- gaseous Cr(C6H6)⁺, sextet, cation of: (benzene)chromium: ωB97X-D3(BJ) distance from central Cr to ligand C 2.584 angstrom